Computed values

- LiSbBr4 in P2/m, No. 10: the RPA on the volume (on r²SCAN's orbitals) RPA equilibrium volume 28.38 A^3/atom
- TaFe3Ru4 in P-6m2, No. 187: r²SCAN highest magnetic moment on any atom 2.79 μB, μ_0M_s 0.00 T, spin polarization ratio at the Fermi energy (absolute value) 0.00 %, E(lowest non-FM order) − E(FM) -128 meV per magnetic atom
- Mn3RuGaSb5 in P21/c: r²SCAN+rVV10 calculated band gap 0.00 eV
- Ir2O3F in P321, No. 150: r²SCAN (remark: the magnetic order is undecided) highest magnetic moment on any atom 0.10 μB, μ_0M_s 0.05 T, spin polarization ratio at the Fermi energy (absolute value) 50 %, E(lowest non-FM order) − E(FM) 2 meV per magnetic atom